First-principles data

## ordered Sn0.5Si0.5O2 (space group C2)
GGA-PBEsol results
average volume per atom: 18 Å³ per atom